Computed values

[B2GP-PLYP-D3(BJ)//ωB97X-D3(BJ)] the gas-phase dissociative electron attachment e⁻ + Ru(allyl)(CO) → Ru(allyl)⁻ + CO (remark: not checked against measurements; a ground state's spin is unsure; lacks the spin-orbit correction): thermochemical threshold at 0 K = 1.97 eV
[B2GP-PLYP-D3(BJ)//ωB97X-D3(BJ)] the gas-phase dissociative electron attachment e⁻ + SiH2(NMe2)2 → SiH(NMe2)2 + H⁻ (remark: not checked against measurements): thermochemical threshold at 0 K = 3.33 eV
[PBE0-D3(BJ)//ωB97X-D3(BJ)] gas-phase dissociative ionization e⁻ + ZnMeBr → ZnMe⁺ + Br + 2 e⁻ (remark: not checked against measurements): thermochemical threshold at 0 K = 11.39 eV
[r²SCAN-D4//ωB97X-D3(BJ)] gas-phase formation of a rearranged OCH2CF3⁺ ion via e⁻ + AlCl2(OCH2CF3) → AlCl2 + OCH2CF3⁺ + 2e⁻ (remark: not checked against measurements): thermochemical threshold at 0 K = 12.73 eV
[PBE0-D3(BJ)//ωB97X-D3(BJ)] the gas-phase dissociative electron attachment e⁻ + GaMe2(OEt) → GaMe(OEt)⁻ + CH3 (remark: not checked against measurements): thermochemical threshold at 0 K = 1.71 eV
[PBE0-D3(BJ)//ωB97X-D3(BJ)] gas-phase dissociative ionization e⁻ + Ru(dmbd)(CO)2 → Ru(CO)2⁺ + dmbd + 2 e⁻, dmbd: 2,3-dimethylbutadiene (remark: not checked against measurements): thermochemical threshold at 0 K = 10.24 eV
[r²SCAN-D4//ωB97X-D3(BJ)] reaction InHF(g) + e⁻ → InH⁺(g) + F⁻(g) + e⁻ (remark: not checked against measurements): thermochemical threshold at 0 K = 8.41 eV
[B2GP-PLYP-D3(BJ)//ωB97X-D3(BJ)] gas-phase dissociative ionization e⁻ + As(NMe2)2 → As(NMe2) + NMe2⁺ + 2 e⁻ (remark: not checked against measurements; a ground state's spin is unsure; the ion is taken intact, though it has a lower isomer): thermochemical threshold at 0 K = 11.15 eV